CH3CCH on Ni(111) was studied in rev-vdW-DF2, where its ΔE_ZPE,ads equals 0.03 eV, its net atoms-in-molecules (AIM) charge of the adsorbate equals -0.54 e, its adsorption-induced work function change at a coverage of one adsorbate per 0.85 nm² equals -0.69 eV and its highest unscaled harmonic adsorbate frequency ω_max equals 2998 1/cm.
Within rev-vdW-DF2, SiCl3N(CH3)2 adsorbed at the Si-terminated (011) face of MnP-structured RhSi, with axes b < a < c is found to have a ΔE_ZPE,ads of 0.04 eV, a net atoms-in-molecules (AIM) charge of the adsorbate of -0.01 e, an adsorption-induced work function change at a coverage of one adsorbate per 1.58 nm² of -0.71 eV and a highest unscaled harmonic adsorbate frequency ω_max of 3042 1/cm.